First-principles data

RPBE//rev-vdW-DF2 predicts that the conversion of adsorbed CH₃C(CH)CC(CH₂)CH₃ and adsorbed oxygen into adsorbed CH₃C(CH)CC(CH)CH₃ and adsorbed OH on Ru(10-11) (remark: not checked against measurements) has a reaction energy E_rxn, non-interacting separate adsorbates of 0.19 eV.